Simulation summary

TaN in P-6m2, dissolved Os, rich limits set by the pure elements or spontaneous vacancies, ignoring other compounds / PBEsol on r2SCAN geometries (remark: not checked against measurements) / Q_int (equilibrium, Ta-rich, from the most stable site): 9.95 eV / Q_int (equilibrium, N-rich, from the most stable site): 12.61 eV
HCOO on the (110) surface of molybdenum precovered with 1.7 C6H6 species per nm², supercell area of 1.75 nm² / rev-vdW-DF2 (remark: this method missed its lab check on clean surfaces) / E_form (ref. H2O(g), CH4(g), H2(g)): -0.20 eV
TiB2 in P6/mmm, No. 191, Pt_Ti, chemical-potential range limited by precipitation of the pure elements or by vacancies forming spontaneously, without other compounds as competing phases / optB86b-vdW on r2SCAN geometries (remark: not checked against measurements; may not be converged with the cell's size) / dissolution energy of Pt from bulk Pt (Ti-rich): 5.88 eV / dissolution energy of Pt from bulk Pt (B-rich): 2.59 eV
the reaction (CH3)2NNH2* → N(CH3)2* + NH2* on Rh(111) precovered with 1.9 (EtCp) per nm², 1.57 nm² cell / harmonic transition-state theory on rev-vdW-DF2 (remark: this method missed its lab check on clean surfaces' barriers; may be too fast, as any rise to the separated fragments isn't counted) / log10(k1/s⁻¹), forward step, T = 200 °C: 10.7 / log10(k1/s⁻¹), forward step, T = 300 °C: 11.1 / log10(k1/s⁻¹), forward step, T = 400 °C: 11.5